r2SCAN gives Zr2Co3 (#64) a formation energy of -0.19 eV/atom. r²SCAN+U gives BaTmCo4O7 (#1) a formation energy of -2.07 eV/atom.